Simulation summary

EAM (force field) run on Co3 Cu3 Ni5 (Cm, No. 8) finished: mean atomic volume = 11.2 Å^3/atom
DFT (LDA) run on Mg1 O6 Si2 Sn1 (C2/c, No. 15), point defect Mg_Sn×, 60-atom cell, from the pure elements (remark: doubtful: it includes the strain energy of another functional's geometry) finished: formation energy E_f = -2.65 eV
DFT-r2SCAN run on WRh5 (P-62m), (10-10) surface, 16.3 Å film finished: surface energy = 2.82 J/m^2
SevenNet-0 (machine-learned potential) run on Ga5 Mg1 O8 (F-43m, No. 216) finished: G_VRH = 56.04 GPa, VRH Young's modulus = 150.0 GPa, elastic tensor component C11 = 205.3 GPa, elastic tensor component C12 = 129.9 GPa, elastic tensor component C44 = 73.08 GPa, ν_VRH = 0.339
DFT-PBEsol run on tolovkite (IrSbS) (P213, No. 198), (0 0 1) surface plane, 6.0 Å film finished: electron affinity = 4.53 eV
HISS run on TlPS3 (Immm) finished: calculated bandgap = 3.32 eV
DFT-HSE06 run on NiAs-type MgTe (P63/mmc, No. 194), point defect In_Mg, 1 in 24 finished: calculated max. energy gap near EF = 0.753 eV, calculated E_gap (HOMO-LUMO) = 0.000 eV [observed: undoped MgTe (phase not stated): band gap = 3.49 eV]
WC run on MgZrPdZn (F-43m), (110) surface, 9.2 Å film finished: WF = 3.42 eV
DFT-HSE06 run on Au1 Ba1 Mg2 Si1 (I4mm, No. 107), (1 0 0) surface plane, 4.5 Å film finished: calculated bandgap = 0.00 eV
rVV10 run on S6 Sn2 Zr1 (P-31m, No. 162) finished: mean atomic volume = 23.8 Å^3/atom
DFT-r2SCAN run on As5 Au1 Sr8 (I-4, No. 82), point defect Va_As× (site 2 of 2), 28-atom cell, from the pure elements finished: formation energy E_f = 3.46 eV
r²SCAN+rVV10 run on TaNb2WSe8 (Pmm2), neutral Se vacancy (next to 1 Nb and 2 Ta), 24-atom cell, from the pure elements finished: formation energy E_f = 2.46 eV